DFT results

cristobalite-type boron arsenate (No. 82), under biaxial strain of +1% in the (001) plane
functional: r2SCAN+D3(BJ)
calculated VBM–CBM gap: 5.5 eV

Zn2SSe (No. 115), under biaxial strain of +1.5% in the (001) plane
functional: PBEsol
calculated smallest valence-to-conduction band gap at the same k-point: 1.496 eV

BeZn2S2Se (No. 156), under biaxial strain of -1.5% in the (0001) plane
functional: PBEsol
unit-cell parameter a: 3.680 Å
lattice parameter c: 9.291 Å
D_calc: 4.309 g/cm³
average distance from each atom to its closest neighbor: 2.221 Å
minimum first-shell coordination distance d_min of Zn: 2.288 Å
distance from Zn to its farthest first-shell neighbor: 2.413 Å

Zr2Ag (No. 139), under biaxial strain of +0.75% in the (001) plane
functional: AM05
electronic density of states near the Fermi level (within about 0.2 eV): 0.592 states/eV per atom
mean Fermi speed: 4.174 10⁵ m/s
strain energy per atom: 0.434 meV/atom
direction-averaged in-plane stress σip (positive for tension): 0.600 GPa